Calculated properties

Task: estimate the r²SCAN result for aluminum contact on silicon, Al(001)/Si(001), with nitrogen replacing silicon at the interface (1.69×10¹⁴ cm⁻²) (remark: another sort of site lies lower; the contact is strongly strained; a lone dopant may differ; an idealized interface; this method failed its lab check).
Answer: energy relative to the main interface site (as an interstitial, in the interior of Al) 0.12 eV

Task: estimate the r2SCAN with HSE06 band edges result for a-HfO<sub>2</sub> with a crystalline W<sub>3</sub>NbC<sub>4</sub> overlayer, with 4.5 interfacial O atoms per nm² (remark: a learned potential made the glass; doubtful).
Answer: hole barrier 3.599 eV

Q: What does r2SCAN+rVV10 give for Pd(111) on top of SrSnO<sub>3</sub>(001)?
A: The spacing is 1.66 Å.

Task: estimate the r2SCAN+rVV10 result for a Tc(10-11) (P6<sub>3</sub>/mmc)/BaCu<sub>4</sub>S<sub>3</sub>(010) (Cmcm) junction (remark: this method failed a lab check: work of separation).
Answer: work of separation 1.84 J/m²

Task: estimate the r2SCAN+rVV10 with HSE06 band edges result for monolayer PbI<sub>2</sub> contacted by Ir(110) (remark: the sheet didn't stay whole; this method failed a lab check: a barrier's change between two contacts, against spectra).
Answer: hole barrier 2.164 eV

Task: estimate the r2SCAN+rVV10 result for a ZrN(100) (Fm-3m)/Ru(0001) (P6<sub>3</sub>/mmc) junction.
Answer: work of separation 3.09 J/m², shortest distance across 2.29 Å and contact potential -2.96 eV

Task: estimate the r²SCAN result for the Si(110)/ScIn<sub>3</sub> interface.
Answer: interface energy 0.67 J/m²

Q: What does r2SCAN+rVV10 give for a SrTiO<sub>3</sub>(100) (Pm-3m)/NaN<sub>3</sub>(01-12) (R-3m) junction?
A: The work of separation is 0.78 J/m², the shortest distance across is 2.31 Å and the interface dipole is 1.23 eV.

Q: What does HSE06+SOC give for the junction between GaSb and Al0.8125In0.1875Sb, (001) orientation, at the in-plane lattice constant of Al0.8125In0.1875Sb?
A: The electron barrier from the first layer into the second is 0.717 eV, the hole barrier from the first layer into the second is 0.461 eV, the theoretical first layer's gap is 0.305 eV and the theoretical second layer's gap is 1.482 eV.

Q: What does r2SCAN with hybrid band edges give for the 4H-SiC–a-Sr<sub>0.9</sub>Si<sub>0.1</sub>O<sub>1.1</sub> interface (remark: a learned potential made the glass)?
A: The hole barrier is 1.757 eV.

Task: estimate the r2SCAN+rVV10 with HSE06 band edges result for P(010) (Cmce) on MoSe<sub>2</sub>(0001) (P6<sub>3</sub>/mmc).
Answer: valence offset (film less substrate) 0.87 eV and conduction offset (film less substrate) -0.14 eV

Q: What does r2SCAN+rVV10 give for P21/m TaSe3(001) on I4/mmm Bi2O2Se(103) (remark: this method failed a lab check: work of separation)?
A: The work of separation is 0.38 J/m².

Task: estimate the r2SCAN+rVV10 result for a Nb<sub>3</sub>Se<sub>4</sub>(10-10) (P6<sub>3</sub>/m)/Co<sub>2</sub>Si(100) (Pnma) junction.
Answer: work of separation 2.42 J/m², shortest distance across 2.27 Å and contact potential -0.49 eV

Q: What does r2SCAN with HSE06 band edges give for the 6H-SiC(0001)/Sc<sub>5</sub>Pb<sub>3</sub> interface (remark: this method failed its lab check)?
A: The electron barrier is 0.83 eV and the hole barrier is 2.08 eV.

Task: estimate the r2SCAN+rVV10 with HSE06 band edges result for Au(001) on Ta2O5(111) (B-type pentoxide structure).
Answer: electron barrier 1.50 eV
In experiments on Au on Ta2O5, the Schottky barrier for electrons is 1.6 eV (film, top electrode).

Q: What does r2SCAN+rVV10 give for a ZrSi<sub>2</sub>(010) (Cmcm)/Pd<sub>7</sub>Se<sub>4</sub>(100) (P2<sub>1</sub>2<sub>1</sub>2) junction?
A: The work of separation is 3.31 J/m², the shortest distance across is 2.30 Å and the contact potential is -0.92 eV.

Q: What does r2SCAN+rVV10 give for a CdSe(110) (F-43m)/SiO<sub>2</sub>(100) (P4<sub>1</sub>2<sub>1</sub>2) junction?
A: The shortest distance across is 2.12 Å.

Q: What does r2SCAN+rVV10 give for a MgPSe<sub>3</sub>(0001) (R-3)/InSe(0001) (P-6m2) junction?
A: The work of separation is 0.22 J/m², the shortest distance across is 3.62 Å and the interface dipole is -0.07 eV.

Task: estimate the r2SCAN+rVV10 result for a BAs(111)B (F-43m)/ScAl<sub>3</sub>C<sub>3</sub>(0001) (P6<sub>3</sub>/mmc) junction.
Answer: work of separation 3.02 J/m², shortest distance across 1.49 Å and interface dipole 3.77 eV

Task: estimate the r2SCAN+rVV10 result for F-43m ScNiSb(110) on P63/m Si3N4(11-20).
Answer: work of separation 2.18 J/m², shortest distance across 1.95 Å and interface dipole -3.52 eV

Task: estimate the r2SCAN+rVV10 with HSE06 band edges result for a film of Ti<sub>2</sub>GaN(0001) (P6<sub>3</sub>/mmc) on CsCl(110) (Pm-3m) (remark: this method failed a lab check: a barrier's change between two metals on one substrate).
Answer: electron barrier 1.60 eV and hole barrier 4.99 eV

Task: estimate the r2SCAN+rVV10 result for I-42d CuAlTe2(001) on F-43m InP(100), fit 2 (remark: not checked against measurements).
Answer: valence offset (film less substrate) 0.98 eV and conduction offset (film less substrate) 1.49 eV

Q: What does r²SCAN give for a-HfO<sub>2</sub> with a Pt<sub>3</sub>Ba overlayer (remark: a learned potential made the glass)?
A: The work function of the parted electrode is 2.312 eV and the unrelaxed work of separation is 1.986 J/m².

Task: estimate the r²SCAN result for the 6H-SiC(0001)/NbB<sub>2</sub> interface.
Answer: interface energy 1.36 J/m²